Simulation summary

With LAK on r²SCAN geometries, we obtain for an In atom (with a share of the trapped electrons; neighbours O at 2.14, 2.30 and 2.44 Å; nearest metal Zn at 3.24 Å; 3.88 Å from the defect) at interstitial H (charge -1; as a hydroxyl; nearest metals Ga at 2.3 Å, Zn at 2.5 Å, Ga at 2.7 Å, Ga at 2.8 Å and Zn at 3.0 Å) in low-density amorphous structure of InGaZnO4 at 4.75 grams per cubic centimetre (remark: such values missed their lab check, which had only other elements; a learned potential made the glass; it may ionize in a larger cell; metals trap two of the electrons, and in HSE06 such forms are almost never as stable as charge +1; includes a lasting rearrangement of the glass) a C_Q(¹¹⁵In) of -273 MHz and an asymmetry parameter of the nuclear quadrupole interaction of 0.73.